DFT results

| compound | case | functional | remark | quadrupole coupling constant C_Q of ¹¹⁵In [MHz] |
|---|---|---|---|---|
| amorphous phase of InGaZnO<sub>4</sub> (3 K/ps quench) | In atom (bonded to 6 O at 2.06 to 2.30 Å), defect-free, quenched sample 3 | LAK on r2SCAN geometries | such values missed their lab check, which had only other elements; a learned potential made the glass | -179 |